{"formula": "GeS2", "sg": "P42/nmc", "xc": "r2SCAN+D3(BJ)", "calculated band gap [eV]": 1.45, "measured": "GeS2 (phase not stated): band gap 3.4 eV"}
{"formula": "Sc3Al2GaN6", "sg": "Pmm2, No. 25", "case": "at the lattice parameters of Sc3Al2InN6", "xc": "mBJ", "average electron effective mass [m_0]": 0.52}
{"formula": "MnFe6Pt", "sg": "P4/mmm", "case": "+1% uniaxial strain along [110]", "xc": "PBEsol", "lattice parameter a [Å]": 4.051, "cell parameter along the c axis [Å]": 5.726, "crystal density [g/cm3]": 10.34, "mean distance to the closest neighbouring atom [Å]": 2.460, "shortest Mn nearest-neighbour distance [Å]": 2.524, "longest Mn bond length in the first coordination shell [Å]": 2.524}
{"formula": "CdSnO2", "sg": "P4mm", "xc": "CHGNet 0.3.0+D3(BJ) (machine-learned potential)", "volume per atom [Å³ per atom]": 15.8}